According to collision theory for hard spheres 5 Å across, the gas-phase oxidative addition Rh(EtCp)(CO) + H2S → RhH(EtCp)(SH)(CO) (remark: not checked against measurements; no saddle was found, and the real rate may be far lower; may be far slower at low pressure) has a common logarithm of an upper bound on the second-order rate coefficient in cm³ molecule⁻¹ s⁻¹ at 100 °C in the infinite-pressure limit of -9.4, a common logarithm of an upper bound on the second-order rate coefficient in cm³ molecule⁻¹ s⁻¹ at 200 °C in the infinite-pressure limit of -9.3, a common logarithm of an upper bound on the second-order rate coefficient in cm³ molecule⁻¹ s⁻¹ at 300 °C in the infinite-pressure limit of -9.3 and a common logarithm of an upper bound on the second-order rate coefficient in cm³ molecule⁻¹ s⁻¹ at 400 °C in the infinite-pressure limit of -9.3.

According to collision-limit rate theory on ωB97M-V//ωB97X-D3(BJ), the gas-phase conversion of CoCl2 to Co(OOH)Cl via protonolysis by H2O2 with release of HCl (remark: this method missed its lab check on rates; no saddle was found, and the real rate may be far lower) has a common logarithm of an upper bound on the second-order rate coefficient in cm³ molecule⁻¹ s⁻¹ at 100 °C in the infinite-pressure limit of -16.0, a common logarithm of an upper bound on the second-order rate coefficient in cm³ molecule⁻¹ s⁻¹ at 200 °C in the infinite-pressure limit of -14.4, a common logarithm of an upper bound on the second-order rate coefficient in cm³ molecule⁻¹ s⁻¹ at 300 °C in the infinite-pressure limit of -13.4 and a common logarithm of an upper bound on the second-order rate coefficient in cm³ molecule⁻¹ s⁻¹ at 400 °C in the infinite-pressure limit of -12.7.

According to collision-limit rate theory on PBE0-D3(BJ)//ωB97X-D3(BJ), the gas-phase ligand exchange Hf(CH3O)2(CH3)2 + Al(CH3)3 → Hf(CH3O)(CH3)3 + Al(CH3O)(CH3)2 (remark: not checked against measurements; no saddle was found, and the real rate may be far lower; the pair may be trapped as a complex) has a common logarithm of an upper bound on the second-order rate coefficient in cm³ molecule⁻¹ s⁻¹ at 100 °C in the infinite-pressure limit of -16.1, a common logarithm of an upper bound on the second-order rate coefficient in cm³ molecule⁻¹ s⁻¹ at 200 °C in the infinite-pressure limit of -14.6, a common logarithm of an upper bound on the second-order rate coefficient in cm³ molecule⁻¹ s⁻¹ at 300 °C in the infinite-pressure limit of -13.5 and a common logarithm of an upper bound on the second-order rate coefficient in cm³ molecule⁻¹ s⁻¹ at 400 °C in the infinite-pressure limit of -12.8.

According to collision-limit rate theory on PW6B95-D3(BJ)//ωB97X-D3(BJ), the gas-phase ligand scrambling BH(CH3)2 + BH3 → 2 BH2CH3 (remark: not checked against measurements; no saddle was found, and the real rate may be far lower; the pair may be trapped as a complex) has a common logarithm of an upper bound on the second-order rate coefficient in cm³ molecule⁻¹ s⁻¹ at 100 °C in the infinite-pressure limit of -9.2, a common logarithm of an upper bound on the second-order rate coefficient in cm³ molecule⁻¹ s⁻¹ at 200 °C in the infinite-pressure limit of -9.2, a common logarithm of an upper bound on the second-order rate coefficient in cm³ molecule⁻¹ s⁻¹ at 300 °C in the infinite-pressure limit of -9.1 and a common logarithm of an upper bound on the second-order rate coefficient in cm³ molecule⁻¹ s⁻¹ at 400 °C in the infinite-pressure limit of -9.1.

According to collision-limit rate theory on PW6B95-D3(BJ)//ωB97X-D3(BJ), the gas-phase ligand-exchange reaction WH2Cl3 + BH3 → WH3Cl2 + BH2Cl (remark: not checked against measurements; no saddle was found, and the real rate may be far lower; a structure keeps a stray imaginary mode; strong spin-orbit coupling is left out) has a common logarithm of an upper bound on the second-order rate coefficient in cm³ molecule⁻¹ s⁻¹ at 100 °C in the infinite-pressure limit of -10.2, a common logarithm of an upper bound on the second-order rate coefficient in cm³ molecule⁻¹ s⁻¹ at 200 °C in the infinite-pressure limit of -9.9, a common logarithm of an upper bound on the second-order rate coefficient in cm³ molecule⁻¹ s⁻¹ at 300 °C in the infinite-pressure limit of -9.8 and a common logarithm of an upper bound on the second-order rate coefficient in cm³ molecule⁻¹ s⁻¹ at 400 °C in the infinite-pressure limit of -9.6.

According to collision-limit rate theory on ωB97M-V//ωB97X-D3(BJ), the gas-phase ligand-exchange reaction TiH2Br2 + SiH4 → TiH3Br + SiH3Br (remark: not checked against measurements; no saddle was found, and the real rate may be far lower; the pair may lose H2 instead) has a common logarithm of an upper bound on the second-order rate coefficient in cm³ molecule⁻¹ s⁻¹ at 100 °C in the infinite-pressure limit of -25.3, a common logarithm of an upper bound on the second-order rate coefficient in cm³ molecule⁻¹ s⁻¹ at 200 °C in the infinite-pressure limit of -21.7, a common logarithm of an upper bound on the second-order rate coefficient in cm³ molecule⁻¹ s⁻¹ at 300 °C in the infinite-pressure limit of -19.4 and a common logarithm of an upper bound on the second-order rate coefficient in cm³ molecule⁻¹ s⁻¹ at 400 °C in the infinite-pressure limit of -17.8.

According to collision-limit rate theory on PW6B95-D3(BJ)//ωB97X-D3(BJ), the gas-phase conversion of Rh(OH)Cl2 to Rh(OH)2Cl via protonolysis by H2O with release of HCl (remark: the same calculation in ωB97M-V missed its lab check on rates; no saddle was found, and the real rate may be far lower; a ground state's spin is unsure) has a common logarithm of an upper bound on the second-order rate coefficient in cm³ molecule⁻¹ s⁻¹ at 100 °C in the infinite-pressure limit of -16.6, a common logarithm of an upper bound on the second-order rate coefficient in cm³ molecule⁻¹ s⁻¹ at 200 °C in the infinite-pressure limit of -15.1, a common logarithm of an upper bound on the second-order rate coefficient in cm³ molecule⁻¹ s⁻¹ at 300 °C in the infinite-pressure limit of -14.1 and a common logarithm of an upper bound on the second-order rate coefficient in cm³ molecule⁻¹ s⁻¹ at 400 °C in the infinite-pressure limit of -13.4.

According to collision-limit rate theory on ωB97M-V//ωB97X-D3(BJ), the gas-phase ligand exchange TiHCpCl2 + BH3 → TiH2CpCl + BH2Cl (remark: not checked against measurements; no saddle was found, and the real rate may be far lower; the pair may be trapped as a complex) has a common logarithm of an upper bound on the second-order rate coefficient in cm³ molecule⁻¹ s⁻¹ at 100 °C in the infinite-pressure limit of -20.5, a common logarithm of an upper bound on the second-order rate coefficient in cm³ molecule⁻¹ s⁻¹ at 200 °C in the infinite-pressure limit of -17.9, a common logarithm of an upper bound on the second-order rate coefficient in cm³ molecule⁻¹ s⁻¹ at 300 °C in the infinite-pressure limit of -16.2 and a common logarithm of an upper bound on the second-order rate coefficient in cm³ molecule⁻¹ s⁻¹ at 400 °C in the infinite-pressure limit of -14.9.

According to collision-limit rate theory on PBE0-D3(BJ)//ωB97X-D3(BJ), the gas-phase conversion of Sc(NH2)2Br to Sc(NH2)3 via protonolysis by NH3 with release of HBr (remark: the same calculation in ωB97M-V missed its lab check on rates; no saddle was found, and the real rate may be far lower; the pair may be trapped as a complex) has a common logarithm of an upper bound on the second-order rate coefficient in cm³ molecule⁻¹ s⁻¹ at 100 °C in the infinite-pressure limit of -27.8, a common logarithm of an upper bound on the second-order rate coefficient in cm³ molecule⁻¹ s⁻¹ at 200 °C in the infinite-pressure limit of -23.9, a common logarithm of an upper bound on the second-order rate coefficient in cm³ molecule⁻¹ s⁻¹ at 300 °C in the infinite-pressure limit of -21.3 and a common logarithm of an upper bound on the second-order rate coefficient in cm³ molecule⁻¹ s⁻¹ at 400 °C in the infinite-pressure limit of -19.5.

At the collision-limit rate theory on PW6B95-D3(BJ)//ωB97X-D3(BJ) level, the gas-phase ligand-exchange reaction WH3(O)F + BH3 → WH4(O) + BH2F (remark: not checked against measurements; no saddle was found, and the real rate may be far lower) shows a common logarithm of an upper bound on the second-order rate coefficient in cm³ molecule⁻¹ s⁻¹ at 100 °C in the infinite-pressure limit of -14.7, a common logarithm of an upper bound on the second-order rate coefficient in cm³ molecule⁻¹ s⁻¹ at 200 °C in the infinite-pressure limit of -13.3, a common logarithm of an upper bound on the second-order rate coefficient in cm³ molecule⁻¹ s⁻¹ at 300 °C in the infinite-pressure limit of -12.4 and a common logarithm of an upper bound on the second-order rate coefficient in cm³ molecule⁻¹ s⁻¹ at 400 °C in the infinite-pressure limit of -11.8.

According to collision-limit rate theory on ωB97M-V//ωB97X-D3(BJ), the gas-phase conversion of RuClF(CO)3 to RuF2(CO)3 via protonolysis by HF with release of HCl (remark: this method missed its lab check on rates; no saddle was found, and the real rate may be far lower) has a common logarithm of an upper bound on the second-order rate coefficient in cm³ molecule⁻¹ s⁻¹ at 100 °C in the infinite-pressure limit of -16.9, a common logarithm of an upper bound on the second-order rate coefficient in cm³ molecule⁻¹ s⁻¹ at 200 °C in the infinite-pressure limit of -15.2, a common logarithm of an upper bound on the second-order rate coefficient in cm³ molecule⁻¹ s⁻¹ at 300 °C in the infinite-pressure limit of -14.2 and a common logarithm of an upper bound on the second-order rate coefficient in cm³ molecule⁻¹ s⁻¹ at 400 °C in the infinite-pressure limit of -13.4.

According to collision theory for hard spheres 5 Å across, the gas-phase addition of SiHCl3 to rhodium mono(acetylacetonate) producing RhH(SiCl3)(acac) (acac: acetylacetonate) (remark: not checked against measurements; no saddle was found, and the real rate may be far lower; needs a change of spin, so may be far slower; may be far slower at low pressure) has an upper limit on log10 of the high-pressure limiting rate coefficient in cm³ molecule⁻¹ s⁻¹ for the singlet channel at 100 °C of -9.6, an upper limit on log10 of the high-pressure limiting rate coefficient in cm³ molecule⁻¹ s⁻¹ for the singlet channel at 200 °C of -9.6, an upper limit on log10 of the high-pressure limiting rate coefficient in cm³ molecule⁻¹ s⁻¹ for the singlet channel at 300 °C of -9.5 and an upper limit on log10 of the high-pressure limiting rate coefficient in cm³ molecule⁻¹ s⁻¹ for the singlet channel at 400 °C of -9.5.

According to collision theory for hard spheres 5 Å across, the gas-phase oxidative addition RhCp + Cl2 → RhCpCl2 (remark: not checked against measurements; no saddle was found, and the real rate may be far lower; needs a change of spin, so may be far slower; may be far slower at low pressure) has an upper limit on log10 of the high-pressure limiting rate coefficient in cm³ molecule⁻¹ s⁻¹ for the singlet channel at 100 °C of -9.5, an upper limit on log10 of the high-pressure limiting rate coefficient in cm³ molecule⁻¹ s⁻¹ for the singlet channel at 200 °C of -9.5, an upper limit on log10 of the high-pressure limiting rate coefficient in cm³ molecule⁻¹ s⁻¹ for the singlet channel at 300 °C of -9.4 and an upper limit on log10 of the high-pressure limiting rate coefficient in cm³ molecule⁻¹ s⁻¹ for the singlet channel at 400 °C of -9.4.

At the collision-limit rate theory on r2SCAN-D4//ωB97X-D3(BJ) level, the gas-phase ligand-exchange reaction ZrH2Cl2 + BH3 → ZrH3Cl + BH2Cl (remark: not checked against measurements; no saddle was found, and the real rate may be far lower; the pair may be trapped as a complex) shows a common logarithm of an upper bound on the second-order rate coefficient in cm³ molecule⁻¹ s⁻¹ at 100 °C in the infinite-pressure limit of -26.1, a common logarithm of an upper bound on the second-order rate coefficient in cm³ molecule⁻¹ s⁻¹ at 200 °C in the infinite-pressure limit of -22.4, a common logarithm of an upper bound on the second-order rate coefficient in cm³ molecule⁻¹ s⁻¹ at 300 °C in the infinite-pressure limit of -20.0 and a common logarithm of an upper bound on the second-order rate coefficient in cm³ molecule⁻¹ s⁻¹ at 400 °C in the infinite-pressure limit of -18.3.

At the collision-limit rate theory on PBE0-D3(BJ)//ωB97X-D3(BJ) level, the gas-phase conversion of ZrHF3 to ZrH2F2 via protonolysis by H2 with release of HF (remark: the same calculation in ωB97M-V missed its lab check on rates; no saddle was found, and the real rate may be far lower) shows a common logarithm of an upper bound on the second-order rate coefficient in cm³ molecule⁻¹ s⁻¹ at 100 °C in the infinite-pressure limit of -38.3, a common logarithm of an upper bound on the second-order rate coefficient in cm³ molecule⁻¹ s⁻¹ at 200 °C in the infinite-pressure limit of -31.9, a common logarithm of an upper bound on the second-order rate coefficient in cm³ molecule⁻¹ s⁻¹ at 300 °C in the infinite-pressure limit of -27.7 and a common logarithm of an upper bound on the second-order rate coefficient in cm³ molecule⁻¹ s⁻¹ at 400 °C in the infinite-pressure limit of -24.7.

At the collision-limit rate theory on r2SCAN-D4//ωB97X-D3(BJ) level, the gas-phase ligand exchange ScHCl2 + SiH4 → ScH2Cl + SiH3Cl (remark: not checked against measurements; no saddle was found, and the real rate may be far lower) shows a common logarithm of an upper bound on the second-order rate coefficient in cm³ molecule⁻¹ s⁻¹ at 100 °C in the infinite-pressure limit of -29.5, a common logarithm of an upper bound on the second-order rate coefficient in cm³ molecule⁻¹ s⁻¹ at 200 °C in the infinite-pressure limit of -25.1, a common logarithm of an upper bound on the second-order rate coefficient in cm³ molecule⁻¹ s⁻¹ at 300 °C in the infinite-pressure limit of -22.1 and a common logarithm of an upper bound on the second-order rate coefficient in cm³ molecule⁻¹ s⁻¹ at 400 °C in the infinite-pressure limit of -20.1.

At the collision theory for hard spheres 5 Å across level, the oxidative addition reaction Pt(CH3)2 + HBr → PtH(CH3)2Br in the gas phase (remark: not checked against measurements; no saddle was found, and the real rate may be far lower; may be far slower at low pressure) shows a common logarithm of an upper bound on the second-order rate coefficient in cm³ molecule⁻¹ s⁻¹ at 100 °C in the infinite-pressure limit of -9.5, a common logarithm of an upper bound on the second-order rate coefficient in cm³ molecule⁻¹ s⁻¹ at 200 °C in the infinite-pressure limit of -9.5, a common logarithm of an upper bound on the second-order rate coefficient in cm³ molecule⁻¹ s⁻¹ at 300 °C in the infinite-pressure limit of -9.5 and a common logarithm of an upper bound on the second-order rate coefficient in cm³ molecule⁻¹ s⁻¹ at 400 °C in the infinite-pressure limit of -9.4.

According to collision-limit rate theory on PW6B95-D3(BJ)//ωB97X-D3(BJ), the gas-phase ligand exchange Al(CH3CH(CH3)O)(CH3)2 + In(CH3)3 → Al(CH3)3 + In(CH3CH(CH3)O)(CH3)2 (remark: not checked against measurements; no saddle was found, and the real rate may be far lower) has a common logarithm of an upper bound on the second-order rate coefficient in cm³ molecule⁻¹ s⁻¹ at 100 °C in the infinite-pressure limit of -20.8, a common logarithm of an upper bound on the second-order rate coefficient in cm³ molecule⁻¹ s⁻¹ at 200 °C in the infinite-pressure limit of -18.5, a common logarithm of an upper bound on the second-order rate coefficient in cm³ molecule⁻¹ s⁻¹ at 300 °C in the infinite-pressure limit of -17.1 and a common logarithm of an upper bound on the second-order rate coefficient in cm³ molecule⁻¹ s⁻¹ at 400 °C in the infinite-pressure limit of -16.0.

At the collision-limit rate theory on CCSD(T)//ωB97X-D3(BJ) level, the gas-phase conversion of Ni(CH3O)Cl to Ni(CH3O)2 via protonolysis by CH3OH with release of HCl (remark: the same calculation in ωB97M-V missed its lab check on rates; no saddle was found, and the real rate may be far lower; a large T1 diagnostic) shows a common logarithm of an upper bound on the second-order rate coefficient in cm³ molecule⁻¹ s⁻¹ at 100 °C in the infinite-pressure limit of -20.1, a common logarithm of an upper bound on the second-order rate coefficient in cm³ molecule⁻¹ s⁻¹ at 200 °C in the infinite-pressure limit of -18.1, a common logarithm of an upper bound on the second-order rate coefficient in cm³ molecule⁻¹ s⁻¹ at 300 °C in the infinite-pressure limit of -16.8 and a common logarithm of an upper bound on the second-order rate coefficient in cm³ molecule⁻¹ s⁻¹ at 400 °C in the infinite-pressure limit of -15.9.

According to collision-limit rate theory on PBE0-D3(BJ)//ωB97X-D3(BJ), the gas-phase oxidative addition CoCp(CO) + GeH4 → CoH(GeH3)Cp(CO) (remark: the same calculation in ωB97M-V missed its lab check on rates; no saddle was found, and the real rate may be far lower; needs a change of spin, so may be far slower; may be far slower at low pressure) has an upper limit on log10 of the high-pressure limiting rate coefficient in cm³ molecule⁻¹ s⁻¹ for the singlet channel at 100 °C of -9.5, an upper limit on log10 of the high-pressure limiting rate coefficient in cm³ molecule⁻¹ s⁻¹ for the singlet channel at 200 °C of -9.5, an upper limit on log10 of the high-pressure limiting rate coefficient in cm³ molecule⁻¹ s⁻¹ for the singlet channel at 300 °C of -9.5 and an upper limit on log10 of the high-pressure limiting rate coefficient in cm³ molecule⁻¹ s⁻¹ for the singlet channel at 400 °C of -9.6.

At the collision-limit rate theory on ωB97M-V//ωB97X-D3(BJ) level, the bimolecular gas-phase insertion step SiCl2 + Nb(CH3)3Cl2 → Nb(SiCl3)(CH3)3Cl (remark: this method missed its lab check on rates; no saddle was found, and the real rate may be far lower; may be far slower at low pressure) shows a common logarithm of an upper bound on the second-order rate coefficient in cm³ molecule⁻¹ s⁻¹ at 100 °C in the infinite-pressure limit of -9.6, a common logarithm of an upper bound on the second-order rate coefficient in cm³ molecule⁻¹ s⁻¹ at 200 °C in the infinite-pressure limit of -9.5, a common logarithm of an upper bound on the second-order rate coefficient in cm³ molecule⁻¹ s⁻¹ at 300 °C in the infinite-pressure limit of -9.5 and a common logarithm of an upper bound on the second-order rate coefficient in cm³ molecule⁻¹ s⁻¹ at 400 °C in the infinite-pressure limit of -9.5.

According to collision-limit rate theory on ωB97M-V//ωB97X-D3(BJ), the gas-phase conversion of RhCl(CO)2 to Rh(PH2)(CO)2 via protonolysis by PH3 with release of HCl (remark: this method missed its lab check on rates; no saddle was found, and the real rate may be far lower; the pair may be trapped as a complex) has a common logarithm of an upper bound on the second-order rate coefficient in cm³ molecule⁻¹ s⁻¹ at 100 °C in the infinite-pressure limit of -16.0, a common logarithm of an upper bound on the second-order rate coefficient in cm³ molecule⁻¹ s⁻¹ at 200 °C in the infinite-pressure limit of -14.6, a common logarithm of an upper bound on the second-order rate coefficient in cm³ molecule⁻¹ s⁻¹ at 300 °C in the infinite-pressure limit of -13.6 and a common logarithm of an upper bound on the second-order rate coefficient in cm³ molecule⁻¹ s⁻¹ at 400 °C in the infinite-pressure limit of -12.9.

At the collision-limit rate theory on PW6B95-D3(BJ)//ωB97X-D3(BJ) level, the gas-phase ligand-exchange reaction Mo(CH2CHCH2)4 + AlCl3 → Mo(CH2CHCH2)3Cl + Al(CH2CHCH2)Cl2 (remark: not checked against measurements; no saddle was found, and the real rate may be far lower; one step's saddle wasn't found in DFT) shows a common logarithm of an upper bound on the second-order rate coefficient in cm³ molecule⁻¹ s⁻¹ at 100 °C in the infinite-pressure limit of -16.8, a common logarithm of an upper bound on the second-order rate coefficient in cm³ molecule⁻¹ s⁻¹ at 200 °C in the infinite-pressure limit of -14.6, a common logarithm of an upper bound on the second-order rate coefficient in cm³ molecule⁻¹ s⁻¹ at 300 °C in the infinite-pressure limit of -13.1 and a common logarithm of an upper bound on the second-order rate coefficient in cm³ molecule⁻¹ s⁻¹ at 400 °C in the infinite-pressure limit of -12.1.

According to collision-limit rate theory on PBE0-D3(BJ)//ωB97X-D3(BJ), the gas-phase ligand-exchange reaction TaHBr4 + BH3 → TaH2Br3 + BH2Br (remark: not checked against measurements; no saddle was found, and the real rate may be far lower) has a common logarithm of an upper bound on the second-order rate coefficient in cm³ molecule⁻¹ s⁻¹ at 100 °C in the infinite-pressure limit of -15.7, a common logarithm of an upper bound on the second-order rate coefficient in cm³ molecule⁻¹ s⁻¹ at 200 °C in the infinite-pressure limit of -14.1, a common logarithm of an upper bound on the second-order rate coefficient in cm³ molecule⁻¹ s⁻¹ at 300 °C in the infinite-pressure limit of -13.1 and a common logarithm of an upper bound on the second-order rate coefficient in cm³ molecule⁻¹ s⁻¹ at 400 °C in the infinite-pressure limit of -12.3.

At the collision-limit rate theory on ωB97M-V//ωB97X-D3(BJ) level, the gas-phase ligand exchange AlH(C2H5)(CH3) + Zn(C2H5)2 → AlH(C2H5)2 + Zn(C2H5)(CH3) (remark: not checked against measurements; no saddle was found, and the real rate may be far lower) shows a common logarithm of an upper bound on the second-order rate coefficient in cm³ molecule⁻¹ s⁻¹ at 100 °C in the infinite-pressure limit of -9.7, a common logarithm of an upper bound on the second-order rate coefficient in cm³ molecule⁻¹ s⁻¹ at 200 °C in the infinite-pressure limit of -9.7, a common logarithm of an upper bound on the second-order rate coefficient in cm³ molecule⁻¹ s⁻¹ at 300 °C in the infinite-pressure limit of -9.7 and a common logarithm of an upper bound on the second-order rate coefficient in cm³ molecule⁻¹ s⁻¹ at 400 °C in the infinite-pressure limit of -9.7.

At the collision-limit rate theory on r2SCAN-D4//ωB97X-D3(BJ) level, the gas-phase protolysis NiH(tmeda)Cl + H2 → NiH2(tmeda) + HCl (tmeda: tetramethylethylenediamine) (remark: the same calculation in ωB97M-V missed its lab check on rates; no saddle was found, and the real rate may be far lower; a ground state's spin is unsure; needs a change of spin, so may be far slower) shows a common logarithm of an upper bound on the second-order rate constant in cm³/molecule/s (100 °C, triplet reaction path, infinite-pressure limit) of -25.4, a common logarithm of an upper bound on the second-order rate constant in cm³/molecule/s (200 °C, triplet reaction path, infinite-pressure limit) of -22.0, a common logarithm of an upper bound on the second-order rate constant in cm³/molecule/s (300 °C, triplet reaction path, infinite-pressure limit) of -19.7 and a common logarithm of an upper bound on the second-order rate constant in cm³/molecule/s (400 °C, triplet reaction path, infinite-pressure limit) of -18.1.

According to collision-limit rate theory on r2SCAN-D4//ωB97X-D3(BJ), the gas-phase ligand-exchange reaction TiH2I2 + SiH4 → TiH3I + SiH3I (remark: not checked against measurements; no saddle was found, and the real rate may be far lower; the pair may lose H2 instead) has a common logarithm of an upper bound on the second-order rate coefficient in cm³ molecule⁻¹ s⁻¹ at 100 °C in the infinite-pressure limit of -27.2, a common logarithm of an upper bound on the second-order rate coefficient in cm³ molecule⁻¹ s⁻¹ at 200 °C in the infinite-pressure limit of -23.2, a common logarithm of an upper bound on the second-order rate coefficient in cm³ molecule⁻¹ s⁻¹ at 300 °C in the infinite-pressure limit of -20.6 and a common logarithm of an upper bound on the second-order rate coefficient in cm³ molecule⁻¹ s⁻¹ at 400 °C in the infinite-pressure limit of -18.8.

At the collision theory for hard spheres 5 Å across level, the addition reaction Nb((CH3)3CN)(N(CH3)2)3 + HI → Nb((CH3)3CNH)(N(CH3)2)3I in the gas phase (remark: not checked against measurements; no saddle was found, and the real rate may be far lower; may be far slower at low pressure) shows a common logarithm of an upper bound on the second-order rate coefficient in cm³ molecule⁻¹ s⁻¹ at 100 °C in the infinite-pressure limit of -9.6, a common logarithm of an upper bound on the second-order rate coefficient in cm³ molecule⁻¹ s⁻¹ at 200 °C in the infinite-pressure limit of -9.6, a common logarithm of an upper bound on the second-order rate coefficient in cm³ molecule⁻¹ s⁻¹ at 300 °C in the infinite-pressure limit of -9.5 and a common logarithm of an upper bound on the second-order rate coefficient in cm³ molecule⁻¹ s⁻¹ at 400 °C in the infinite-pressure limit of -9.5.

At the collision-limit rate theory on ωB97M-V//ωB97X-D3(BJ) level, the gas-phase ligand exchange HfH3Cl + BH3 → HfH4 + BH2Cl (remark: not checked against measurements; no saddle was found, and the real rate may be far lower; the pair may be trapped as a complex) shows a common logarithm of an upper bound on the second-order rate coefficient in cm³ molecule⁻¹ s⁻¹ at 100 °C in the infinite-pressure limit of -26.8, a common logarithm of an upper bound on the second-order rate coefficient in cm³ molecule⁻¹ s⁻¹ at 200 °C in the infinite-pressure limit of -23.1, a common logarithm of an upper bound on the second-order rate coefficient in cm³ molecule⁻¹ s⁻¹ at 300 °C in the infinite-pressure limit of -20.7 and a common logarithm of an upper bound on the second-order rate coefficient in cm³ molecule⁻¹ s⁻¹ at 400 °C in the infinite-pressure limit of -19.0.

At the collision-limit rate theory on CCSD(T)//ωB97X-D3(BJ) level, the gas-phase ligand-exchange reaction TiH3Cl + AlH3 → TiH4 + AlH2Cl (remark: not checked against measurements; no saddle was found, and the real rate may be far lower; the pair may be trapped as a complex) shows a common logarithm of an upper bound on the second-order rate coefficient in cm³ molecule⁻¹ s⁻¹ at 100 °C in the infinite-pressure limit of -17.7, a common logarithm of an upper bound on the second-order rate coefficient in cm³ molecule⁻¹ s⁻¹ at 200 °C in the infinite-pressure limit of -15.9, a common logarithm of an upper bound on the second-order rate coefficient in cm³ molecule⁻¹ s⁻¹ at 300 °C in the infinite-pressure limit of -14.7 and a common logarithm of an upper bound on the second-order rate coefficient in cm³ molecule⁻¹ s⁻¹ at 400 °C in the infinite-pressure limit of -13.9.

At the collision-limit rate theory on ωB97M-V//ωB97X-D3(BJ) level, the gas-phase conversion of Sc(CH3O)2Br to Sc(CH3O)3 via protonolysis by CH3OH with release of HBr (remark: this method missed its lab check on rates; no saddle was found, and the real rate may be far lower) shows a common logarithm of an upper bound on the second-order rate coefficient in cm³ molecule⁻¹ s⁻¹ at 100 °C in the infinite-pressure limit of -16.6, a common logarithm of an upper bound on the second-order rate coefficient in cm³ molecule⁻¹ s⁻¹ at 200 °C in the infinite-pressure limit of -15.2, a common logarithm of an upper bound on the second-order rate coefficient in cm³ molecule⁻¹ s⁻¹ at 300 °C in the infinite-pressure limit of -14.3 and a common logarithm of an upper bound on the second-order rate coefficient in cm³ molecule⁻¹ s⁻¹ at 400 °C in the infinite-pressure limit of -13.6.

At the collision theory for hard spheres 5 Å across level, the gas-phase abstraction Ta((CH3)3CN)(N(CH3)2)3 + OH → Ta((CH3)3CN)(CH3NCH2)(N(CH3)2)2 + H2O (remark: not checked against measurements; no saddle was found, and the real rate may be far lower) shows a common logarithm of an upper bound on the second-order rate coefficient in cm³ molecule⁻¹ s⁻¹ at 100 °C in the infinite-pressure limit of -9.3, a common logarithm of an upper bound on the second-order rate coefficient in cm³ molecule⁻¹ s⁻¹ at 200 °C in the infinite-pressure limit of -9.2, a common logarithm of an upper bound on the second-order rate coefficient in cm³ molecule⁻¹ s⁻¹ at 300 °C in the infinite-pressure limit of -9.2 and a common logarithm of an upper bound on the second-order rate coefficient in cm³ molecule⁻¹ s⁻¹ at 400 °C in the infinite-pressure limit of -9.1.